| Crystal | Symmetry | Case | Method | Remark | Surface energy [J m⁻²] |
|---|---|---|---|---|---|
| (10-10)-oriented Au1 Ir2 La3 Mg3 surface | P-62m | 19.6 Å thick film | HSE06 hybrid DFT | doubtful: it includes the strain energy of another functional's geometry | 0.89 |
| (001)-oriented Co5 Ga6 Mn1 surface | Immm | 18.0 Å thick film | MACE-MPA-0 (machine-learned potential) | - | 1.43 |